{"compound": "tetragonal AlB₄N₅", "space_group": "I4̄m2", "method": "DFT (LDA)", "directionally averaged hole effective mass (harmonic mean) [m₀]": 0.978}
{"compound": "tetragonal La₂Ru₃CoAl₄ intermetallic", "space_group": "P4̄m2", "system": "on the lattice of La2Ru3CoGa4", "method": "PET-OMat-S (machine-learned potential)", "bulk modulus B_0 [GPa]": 99}
{"compound": "Al2B4SbAs5", "space_group": "Cm", "method": "TASK", "calculated E_gap [eV]": 0.00}
{"compound": "trigonal Zn₂PbSrO₂S₂", "space_group": "P3m1", "system": "+1.2% uniaxial strain along [11-20]", "method": "rev-vdW-DF2", "photon energy at which the absorption coefficient reaches 10 μm⁻¹ [eV]": 2.980, "reflectance at 589 nm [%]": 23.46, "refractive index at 589 nm": 2.879, "k at 589 nm": 0.003, "refractive index at 193 nm": 2.115, "k at 193 nm": 1.782}
{"compound": "tetragonal FeCo₂In intermetallic", "space_group": "P4/mmm", "method": "LDA (VWN)", "magnetic moment [Bohr magnetons per atom]": 1.25}
{"compound": "SiNH6F", "space_group": "R3m", "method": "RS-DDH", "calculated E_gap [eV]": 8.79}
{"compound": "tetragonal ZrAuIn intermetallic", "space_group": "P4̄2m", "method": "PET-OMAD-S (machine-learned potential)", "v_t (polycrystal) [km s⁻¹]": 1.706, "Debye temperature from elastic wave velocities [K]": 202.1}
{"compound": "rhombohedral yttrium nickel cadmium nitride (Y₃Ni₃Cd₂N₂)", "space_group": "R3̄m", "method": "DFT-HSE06", "DOS near E_F (about ±0.4 eV) [states/eV per atom]": 0.314}
{"compound": "monoclinic HfAsO₄F", "space_group": "C2/m", "method": "DFT-r2SCAN", "heat of formation [eV per atom]": -2.69}
{"compound": "monoclinic SrHOCl", "space_group": "C2/m", "method": "DFT-r2SCAN", "bulk modulus B_0 [GPa]": 34}
{"compound": "monoclinic Co₄AsP₃S₄", "space_group": "Cm", "method": "DFT-PBEsol", "V/N [Å3/atom]": 13.4}
{"compound": "trigonal Sb₅AlN₃As₃", "space_group": "P3m1", "method": "SevenNet-0 (machine-learned potential)", "heat of formation [eV per atom]": 0.17}
{"compound": "Ce2CuAuO2S2", "space_group": "P21/m", "method": "DFT-r2SCAN", "magnetic moment [Bohr magnetons per atom]": 0.17}
{"compound": "Mn2SbBi", "space_group": "R-3m", "system": "on the lattice of Sc2SbBi", "method": "SOGGA", "magnetic moment [Bohr magnetons per atom]": 2.00}
{"compound": "tetragonal copper indium germanide (Cu₉In₂Ge)", "space_group": "P4/mmm", "system": "+2% biaxial strain in the (110) plane", "method": "DFT-PBEsol", "V/N [Å3/atom]": 13.5}
{"compound": "cubic La₃Au₃Bi₄ intermetallic", "space_group": "I4̄3d", "system": "at 1 GPa", "method": "DFT-PBEsol", "V/N [Å3/atom]": 26.7}
{"compound": "MnRuSi", "space_group": "Cm", "method": "DFT-PBEsol", "V/N [Å3/atom]": 11.8}
{"compound": "monoclinic ordered In₀.₁Ga₀.₁Al₀.₈As₀.₄Sb₀.₆", "space_group": "Pm", "method": "WC", "remark": "doubtful: the gap is so narrow that the bands may be crossed or inverted", "calculated minimum direct energy gap [eV]": 0.022}
{"compound": "rhombohedral gadolinium copper fluoride (GdCuF₆)", "space_group": "R3̄m", "system": "on the lattice of LaCuF6", "method": "r²SCAN0", "calculated E_gap [eV]": 4.36}
{"compound": "trigonal hafnium tantalum tin telluride (HfTaSnTe₆)", "space_group": "P3m1", "system": "+2% uniaxial strain along [11-20]", "method": "r²SCAN+D3(BJ)", "DOS near E_F (about ±0.2 eV) [states/eV per atom]": 0.423, "strain energy [meV atom⁻¹]": 2.503, "longitudinal stress in uniaxial tension (+) or compression (−) [GPa]": 1.319}
{"compound": "triclinic vanadium tantalum sulfide (VTaS₄)", "space_group": "P1̄", "method": "DFT-r2SCAN", "energy relative to the P2/c ordering [meV atom⁻¹]": -1.309}
{"compound": "tetragonal Ta₄Ru₂NiAl₉ intermetallic", "space_group": "P4mm", "method": "DFT-PBEsol", "DOS near E_F (about ±0.4 eV) [states/eV per atom]": 0.680, "Voigt–Reuss–Hill shear modulus [GPa]": 65.46, "Hill Young's modulus E_H [GPa]": 173.4, "elastic stiffness c11 [GPa]": 231.4, "elastic stiffness c12 [GPa]": 132.7, "elastic stiffness c13 [GPa]": 138.6}
{"compound": "hexagonal ordered Hf₀.₅Zr₀.₅As₀.₅P₀.₅", "space_group": "P6̄m2", "method": "DFT-r2SCAN", "bulk modulus B_0 [GPa]": 139}
{"compound": "orthorhombic lutetium aluminum oxide (Lu₃AlO₆)", "space_group": "Cmc2₁", "system": "+3.6% biaxial strain in the (100) plane, other dimensions held", "method": "DFT-PBEsol", "strain energy [meV atom⁻¹]": 34.58, "direction-averaged in-plane stress σ_ip (positive for tension) [GPa]": 11.21}